First-principles data

PBE+D3 run on BaO6BrCl in Cc, +2.4% (010) biaxial strain, out-of-plane dimension fixed (remark: doubtful) finished: hole mass (harmonic mean over directions) = 5.359 m_e
PBE run on α-GaAsO4, biaxial ε∥ = -2%, (0001) plane (remark: doubtful) finished: hole mass (harmonic mean over directions) = 3.528 m_e
PBE run on cubic perovskite BaTiO3, biaxial ε∥ = +3%, (001) plane finished: hole mass (harmonic mean over directions) = 1.215 m_e, energy relative to the unstrained cell = 20.21 meV/atom, mean in-plane stress, positive in tension = 7.996 GPa
PBEsol run on PbSe, sheet, uniaxial strain εyy = -0.5%, y in-plane and ⊥ shortest lattice vector (remark: doubtful) finished: hole mass (harmonic mean over directions) = 0.114 m_e
r²SCAN run on AuAlF4 in Cmmm (remark: doubtful) finished: hole mass (harmonic mean over directions) = 1.688 m_e
PBEsol run on Mg2TlAlCl8 in Cmmm (remark: doubtful) finished: hole mass (harmonic mean over directions) = 0.812 m_e
LAK run on In2BAlN4 in Cm finished: hole mass (harmonic mean over directions) = 1.302 m_e
GLLB-SC run on Ge2NBr in Pmn21 finished: hole mass (harmonic mean over directions) = 0.796 m_e
PBE run on Li2MgNb2O7 in I4/mmm (remark: doubtful) finished: hole mass (harmonic mean over directions) = 2.179 m_e
PBE run on ZrSn3S8, sheet, +1.2% biaxial strain in its plane finished: hole mass (harmonic mean over directions) = 0.392 m_e, energy relative to the unstrained cell = 2.870 meV/atom, mean in-plane stress, positive in tension = 0.933 N/m
PBE run on zinc-blende AlAs in F-43m, +0.75% uniaxial strain along [111] finished: hole mass (harmonic mean over directions) = 0.224 m_e, energy relative to the unstrained cell = 0.493 meV/atom, uniaxial stress, positive in tension = 0.910 GPa
vdW-DF run on SrAl2TiO6 in R32, at 6 GPa finished: hole mass (harmonic mean over directions) = 1.385 m_e
PBEsol run on GaAl5P3As3 in P3m1, +1% biaxial strain in the (0001) plane finished: hole mass (harmonic mean over directions) = 0.273 m_e, energy relative to the unstrained cell = 2.277 meV/atom, mean in-plane stress, positive in tension = 1.669 GPa
PBE run on GeSiO4 in Fmmm (remark: doubtful) finished: hole mass (harmonic mean over directions) = 1.746 m_e
PBEsol run on GeSi2N4 in Pm, biaxial ε∥ = +1.2%, (001) plane finished: hole mass (harmonic mean over directions) = 1.105 m_e, energy relative to the unstrained cell = 3.896 meV/atom, mean in-plane stress, positive in tension = 4.784 GPa
PBE run on Mg2Zn2Si4P3N5 in P1 finished: hole mass (harmonic mean over directions) = 1.867 m_e
LDA run on SnSi5Ge6 in Pm, +1.6% [100] uniaxial strain (remark: doubtful: the gap is so narrow that the bands may be inverted) finished: hole mass (harmonic mean over directions) = 0.116 m_e
r²SCAN run on RbAgO in P4/nmm (remark: doubtful) finished: hole mass (harmonic mean over directions) = 2.540 m_e
r²SCAN run on HgP2 in P21/c, using the ZnP2 cell parameters finished: hole mass (harmonic mean over directions) = 0.357 m_e
PBE run on TiBrCl in Imma (remark: doubtful) finished: hole mass (harmonic mean over directions) = 3.130 m_e
r²SCAN run on BaAl2TiO6 in R32 finished: hole mass (harmonic mean over directions) = 1.019 m_e
LDA run on CuBiPCl in P3m1 finished: hole mass (harmonic mean over directions) = 0.726 m_e
r²SCAN run on YGa2AlO6 in R3 finished: hole mass (harmonic mean over directions) = 2.473 m_e
PBE run on InGa2N3 in P63mc, biaxial ε∥ = -1%, (0001) plane finished: hole mass (harmonic mean over directions) = 0.242 m_e, energy relative to the unstrained cell = 2.623 meV/atom, mean in-plane stress, positive in tension = -3.212 GPa
PBEsol run on Pb2ZrSnO6 in P4/mmm (remark: doubtful) finished: hole mass (harmonic mean over directions) = 1.614 m_e
LDA run on MoO3 in Pna21 (remark: doubtful) finished: hole mass (harmonic mean over directions) = 3.522 m_e
revPBE run on InGa4ScN6 in Cm finished: hole mass (harmonic mean over directions) = 0.546 m_e
r²SCAN run on HfZrGe2O8 in P2 finished: hole mass (harmonic mean over directions) = 1.663 m_e
r²SCAN run on In3V3N8 in P-6 finished: hole mass (harmonic mean over directions) = 0.959 m_e
r²SCAN+D3(BJ) run on W4S3Se5 in P3m1, +0.75% [0001] uniaxial strain finished: hole mass (harmonic mean over directions) = 0.829 m_e, energy relative to the unstrained cell = 0.127 meV/atom, uniaxial stress, positive in tension = 0.382 GPa
PBE run on GaAlO3 in Cm, +1.5% biaxial strain in the (100) plane, other dimensions held finished: hole mass (harmonic mean over directions) = 3.735 m_e
PBE run on SrCaO2 in R-3m, -2.4% [0001] uniaxial strain finished: hole mass (harmonic mean over directions) = 0.862 m_e, energy relative to the unstrained cell = 4.409 meV/atom, uniaxial stress, positive in tension = -3.653 GPa